L12 Fe3Al in No. 221 was studied in r2SCAN, where its largest atomic moment equals 2.58 μB, its magnetisation equals 1.74 T, its size of the spin polarisation at Fermi level equals 47 % and its lead of parallel spins over the best other order equals 136 meV per magnetic atom. Experimentally, Fe3Al (DO3, Fm-3m) has an ordered moment of 2.16 μB (for Fe, 298 K, Fe_II site (8 Fe neighbours), spin moment, neutron diffraction). Experimentally, Fe3Al (Fm-3m) has a saturation magnetisation of 1.4 T.